Calculated properties

tetragonal Ag8Al(100) slab (I4/mmm, No. 139), film thickness 17.1 Å
functional: DFT-HSE06
remark: doubtful: it includes the strain energy of another functional's geometry
surface energy: 0.92 J/m²

SrCaO4 (C2/m), (010) surface, 9.5 Å film
functional: HISS
remark: doubtful: it includes the strain energy of another functional's geometry
surface energy: 0.67 J/m²

BeCu (Pm-3m), (110) surface, 15.1 Å film
functional: r2SCAN+D4
remark: doubtful: it includes the strain energy of another functional's geometry
surface energy: 2.22 J/m²

rhombohedral Ga3AlN4(11-20) slab (R3m, No. 160), film thickness 6.3 Å
functional: DFT (LDA)
remark: doubtful: it includes the strain energy of another functional's geometry
surface energy: 2.18 J/m²

cubic TiPdNiSn(110) slab (F-43m, No. 216), film thickness 6.6 Å
functional: DFT-HSE06
remark: doubtful: it includes the strain energy of another functional's geometry
surface energy: 1.54 J/m²

La3Cu (P4/mmm), (110) surface, 10.3 Å film
functional: r2SCAN+SOC
surface energy: 0.73 J/m²

trigonal Hf6CN2(11-20) slab (P-31m, No. 162), film thickness 5.6 Å
functional: rev-vdW-DF2
remark: doubtful: it includes the strain energy of another functional's geometry
surface energy: 2.73 J/m²

cubic CrRuIrGa(110) slab (F-43m, No. 216), film thickness 8.4 Å
functional: PET-OMat-S (machine-learned potential)
remark: not the ground state
surface energy: 2.18 J/m²

tetragonal TiPtO4(100) slab (I41md, No. 109), film thickness 9.7 Å
functional: DFT-r2SCAN
surface energy: 1.37 J/m²

tetragonal SrRhGa3(100) slab (I4mm, No. 107), film thickness 8.7 Å
functional: WC
remark: doubtful: it includes the strain energy of another functional's geometry
surface energy: 0.98 J/m²

rhombohedral Pb3Sn2S2Se3(11-20) slab (R3m, No. 160), film thickness 8.4 Å
functional: DFT-HSE06
remark: doubtful: the cells may differ in a second way, such as a distortion that only some of them made, so their differences needn't come from the stated change
surface energy: 0.16 J/m²

tetragonal SrCaTe4(100) slab (P4/nbm, No. 125), film thickness 3.4 Å
functional: N12
surface energy: 0.44 J/m²

BaSnCuSe3 (P21/m), (010) surface, 8.3 Å film
functional: DFT-r2SCAN
remark: doubtful: the cells may differ in a second way, such as a distortion that only some of them made, so their differences needn't come from the stated change
surface energy: 0.33 J/m²

monoclinic AgGeSiP3(010) slab (Cm, No. 8), film thickness 3.8 Å
functional: DFT-HSE06
remark: doubtful: it includes the strain energy of another functional's geometry
surface energy: 0.56 J/m²

Au6CuIn2 (P42/mnm), (001) surface, 6.0 Å film
functional: optB88-vdW
remark: doubtful: it includes the strain energy of another functional's geometry
surface energy: 1.01 J/m²

tetragonal HfTiTaPd(110) slab (P4mm, No. 99), film thickness 6.8 Å
functional: HISS
remark: doubtful: it includes the strain energy of another functional's geometry
surface energy: 2.17 J/m²

trigonal TaNbW4(11-20) slab (P-3m1, No. 164), film thickness 4.5 Å
functional: DFT-r2SCAN
surface energy: 3.14 J/m²

tetragonal HfRhPtIn(100) slab (I-4m2, No. 119), film thickness 8.4 Å
functional: HSEsol+SOC
remark: doubtful: it includes the strain energy of another functional's geometry
surface energy: 2.04 J/m²

cubic ScNi2Al(110) slab (Fm-3m, No. 225), film thickness 8.5 Å
functional: mBEEF
remark: doubtful: it includes the strain energy of another functional's geometry
surface energy: 1.55 J/m²

SrZrPdTe3 (P21/m), (010) surface, 6.2 Å film
functional: DFT-r2SCAN
surface energy: 0.71 J/m²

orthorhombic Sc3CAs(100) slab (Cmcm, No. 63), film thickness 7.1 Å
functional: vdW-DF2
remark: doubtful: it includes the strain energy of another functional's geometry
surface energy: 1.51 J/m²

Zr3FeAl3Si2 (P-62m), (10-10) surface, 17.1 Å film
functional: DFT-r2SCAN
surface energy: 1.57 J/m²

tetragonal Ir4CuGa3(100) slab (I4/mmm, No. 139), film thickness 6.4 Å
functional: DFT-r2SCAN
surface energy: 1.86 J/m²

tetragonal Y2Sc2CSb2(100) slab (I4/mmm, No. 139), film thickness 11.1 Å
functional: r2SCAN+rVV10+SOC
surface energy: 1.29 J/m²